FeSeF7 (space group C2/c)
functional: r²SCAN+U+rVV10
net spin moment: 0.0 μB per atom